DFT results

formula  space group  functional  calculated band gap [eV]
MgNRh  P4/mmm, no. 123  HSEsol  0.00